Simulation summary

RuNi4Ag3 (P1) by PBEsol+DMFT => theoretical band gap 0.00 eV
Ga5PAs2Sb2 (I-4m2) by r²SCAN => electron effective mass 0.05 electron masses
MgPdGa (Pnma), (010) surface plane, 4.2 Å thick film by GGA-PBEsol (remark: doubtful) => density of states within about 0.2 eV of the Fermi level 0.413 states/eV per atom
SrMg2Au (Cmcm), (110) surface plane, 16.4 Å thick film by BEEF-vdW (remark: doubtful: it includes the strain energy of another functional's geometry) => surface energy 0.77 J/m²